First-principles data

Task: estimate the r²SCAN with HSE06 band edges result for AgCuCdSiS4 in I-4, tetragonal (remark: only lower bounds).
Answer: p-type limit of E_F − E_V 0.49 eV and E_C − E_F at the n-type dopability limit 0.93 eV

Q: What does r²SCAN with HSE06 band edges give for KCu4AsS4 in P21 (remark: only lower bounds)?
A: The p-type limit of E_F − E_V is -0.04 eV and the E_C − E_F at the n-type dopability limit is 1.10 eV.

Task: estimate the r²SCAN with HSE06 band edges result for alpha-magnesium silver antimonide.
Answer: p-type limit of E_F − E_V -0.26 eV and E_C − E_F at the n-type dopability limit 0.11 eV

Q: What does r²SCAN+rVV10 with HSE06 band edges give for rock-salt rubidium hydride?
A: The p-type limit of E_F − E_V is 1.92 eV and the E_C − E_F at the n-type dopability limit is 0.00 eV.